First-principles data

With r2SCAN+rVV10, we obtain for a gain peak (mostly the O-H stretch of hydrogen-bonded OH bonded to Si; the higher in wavenumber of 2 such) in the infrared difference spectrum (after less before, reacting groups only, field normal to the surface, 20 cm-1 line width) of the step O-H* + Hf(OMe)4 → O-Hf(OMe)3* + MeOH on α-cristobalite SiO2(101) surface with 4.9 single silanol groups per nm² (1.6 nm² cell) (remark: such values missed their lab check in r2SCAN+rVV10; the product may have lower forms) a band position (harmonic approximation) of 3368 cm⁻¹.
With r2SCAN ΔSCF on r2SCAN+rVV10 geometries, we obtain for an N atom (in C2H6N; bonded to 2 C, and to Ti of the surface) of the adsorbed product of the step SiMe3(NMe2) → SiMe3* + NMe2* on bare (110) surface of rutile TiO2 (coverage 0.87 per nm²) (remark: not checked against measurements; the product may have lower forms) a N 1s binding energy shift vs. N bound to 2 C and Si in gas-phase DMATMS of -0.27 eV, an initial-state N 1s CLS (ref.: N bonded to 2 C and Si in gas-phase DMATMS) of 1.97 eV and a final-state term of ΔEB(N 1s) relative to N bonded to 2 C and Si in gaseous (CH3)3SiN(CH3)2 of -2.24 eV.
With r2SCAN meta-GGA, we obtain for As-site H in aluminum arsenide a nearest-neighbour distance dNN of H (neighbour: Al), charge -2 of 1.62 angstrom and an off-center displacement of H (charge state -2) of 1.10 angstrom.
Calculations on a regular Al-O bond near the interface of Al2O3 on GaN(0001) (1.6 Å into the amorphous Al2O3 from interface 1, the Ga face, (0001), of GaN against Al2O3, total charge 0, reaction: among the atoms of Al-O + H2, a step that breaks Ga-O, O-Al and H-H and forms Ga-H and O-H) with r2SCAN+rVV10 (remark: one path at one site in one model; a more direct path may be much lower; not checked against measurements) yield an energy barrier from the initial state to the transition state of 0.88 eV and a backward barrier of 0.38 eV.
With r2SCAN + Landauer transport, we obtain for Cl solutes at the symmetric Σ11 (113)[1-10] tilt boundary in fcc Rh (substituting for Rh, 8.35 solute atoms per nm²) (remark: this method missed its lab check on pure metals' clean boundaries) an added area-specific resistance vs. the undoped boundary of 0.365 fΩ m², a RA of 0.559 fΩ m², a mean electron reflection probability of 56.9 % and a Landauer conductance per unit area of 1.017 ×10¹⁵ S/m².
Calculations on the etch reaction 1/2 Ga2O3(s) + 3 CH3COOH(g) → Ga(CH3COO)3(g) + 1.5 H2O(g) of Ga2O3 (bulk) (C2/m) with r2SCAN+rVV10 yield a net reaction energy per atom removed of 0.32 eV.
With ωB97M-V//r2SCAN+rVV10, we obtain for the reaction Al(CH3)3(g) + H* → Al(CH3)2* + CH4(g) (exchange with a surface group; the molecule's C atom bonds to the surface group's H atom, and the rest of the molecule stays on the surface) at a surface Ga atom on hydrogen-terminated GaN(0001) surface (H on three top atoms in four, 1.05 nm² cell) (remark: not checked against measurements; other bonds change too) a net reaction energy including product desorption, from separated reactants to separated products of -1.53 eV, a ΔE_rxn from the separated reactants to the adsorbed products, prior to desorption of -1.66 eV and an E_des of the gaseous product of 0.14 eV.
With ωB97M-V//ωB97X-D3(BJ), we obtain for the gas-phase dissociation HfEt(NMe2)⁺ (rearranged) → Hf(NMe2) + C2H5⁺ (remark: not checked against measurements) an energy of dissociation at 0 K of 4.85 eV.
With r2SCAN-D4//ωB97X-D3(BJ), we obtain for the gas-phase dissociative ionization e⁻ + GaMeI2 → GaMeI + I⁺ + 2 e⁻ (remark: not checked against measurements) a reaction threshold energy from thermochemistry at 0 K of 13.43 eV.
Calculations on the gas-phase dissociative electron attachment e⁻ + V(O)Me3 → V(O)Me2⁻ + CH3 with B2GP-PLYP-D3(BJ)//ωB97X-D3(BJ) (remark: not checked against measurements) yield a reaction threshold energy from thermochemistry at 0 K of 1.37 eV.
Calculations on O-vacancy defect near the interface of an amorphous Al2O3 film on amorphous SiO2 (0.1 Å into the amorphous SiO2 from interface 2, at a site bonded to 1 Al + 1 Si) with TASK (remark: one site in one model; a nearby site is lower; a lower state of another sort isn't counted; includes a wider rearrangement of the stack; not converged with the cell's size; the same calculation in HSE06 missed its lab check) yield a U_eff (q = +1) of -0.76 eV.
Calculations on Zn-site Mn in zinc oxide (net spin 3 μB at charge +2 and 4 μB at charge +1) with r2SCAN meta-GGA (remark: one charge would lose its carrier to a band; such energies were too low in their lab check) yield a vertical photoluminescence energy for electron capture at charge +2 of 0.47 eV and a vertical hole photoionization energy of the defect in charge state +2 of 0.79 eV.
Calculations on the pre-reaction complex for the gas-phase abstraction reaction RuCl4 + H → RuCl3 + HCl (doublet) with r2SCAN-D4//ωB97X-D3(BJ) (remark: not checked against measurements; a ground state's spin is unsure; spin-contaminated) yield a relative enthalpy at 298 K (vs. separated reactants) of -171.7 kJ mol⁻¹.
With ωB97M-V/C-PCM//B3LYP-D4, we obtain for the aqueous cleavage of the Si-O bond of Si(NHSiH3)2(OH)-OSiH3 (a cluster model of silicon oxynitride) by HF (3 further explicit waters, etchant at 1 mol/L, associative path) (remark: this method missed its lab check; the change with temperature is unreliable) a log10 of the pseudo-first-order Eyring rate constant per bond in s⁻¹ at 80 °C and 1 mol/L etchant of 2.1.
Calculations on an In-site vacancy in bixbyite indium oxide (on the In site with 6 O neighbours at a mean 2.19 Å, net spin 3 μB at charge +2 and 2 μB at charge +1) with HSE06 + one-dimensional multiphonon theory (remark: the same atoms are lower as another defect; the spin is unsure; from an extrapolated curve; other routes probably dominate; such values missed their lab check badly, and real capture can be far faster) yield a σn (direct multiphonon, 300 K, q = +2) of 4e-17 cm², a σn (direct multiphonon, 150 K, q = +2) of 1.2e-17 cm², a σn (direct multiphonon, 450 K, q = +2) of 9.9e-17 cm², a direct multiphonon electron capture coefficient at 300 K for the defect in charge state +2 of 1e-09 cm³/s and a thermal activation energy of σn near 300 K, electron capture at q = +2 of 0.06 eV.
Calculations on the gas-phase dissociative electron attachment e⁻ + BCl(OEt) → B(OEt)⁻ (as loosely held pieces) + Cl with PBE0-D3(BJ)//ωB97X-D3(BJ) (remark: not checked against measurements) yield a reaction threshold energy from thermochemistry at 0 K of 2.58 eV.